Calculated properties

1. diamond cubic Si (Fd-3m), vacancy of Si next to a vacancy of Si, charge +1, spin 1/2, about C2h symmetry, nucleus: Si with 4 Si at 2.34 to 2.38 Å, 3.86 Å from the atom with the most spin, mean of 4 alike: HSE06 (remark: the ground state is unsure; not the lowest state that a search found; the isotropic part lacks core polarization) isotropic ²⁹Si hyperfine coupling a -18.4 MHz, axial ²⁹Si hyperfine coupling b (A∥ = a + 2b) -1.58 MHz